{"compound": "WTe₂ (tungsten ditelluride)", "space_group": "R3m", "method": "r2SCAN and r2SCAN+rVV10", "total (electronic + ionic) dielectric constant": 15.0}
{"compound": "Sr2Al2GeO7", "space_group": "P21", "method": "r2SCAN", "minimum aluminum–oxygen bond distance d_min [Å]": 1.72, "minimum germanium–oxygen bond distance d_min [Å]": 1.72, "minimum strontium–oxygen bond distance d_min [Å]": 2.48}
{"compound": "SrYSi₄N₇", "space_group": "P6₃mc", "method": "r2SCAN", "powder d_eff [pm/V]": 2.98, "maximum second-order NLO coefficient d for co-polarized fundamental and SH waves [pm/V]": 6.11, "Miller coefficient [pm/V]": 0.058}
{"compound": "RbH₃P₂O₆", "space_group": "P1̄", "method": "r2SCAN", "remark": "without LO-TO splitting", "highest optical phonon frequency at Γ [cm⁻¹]": 2890}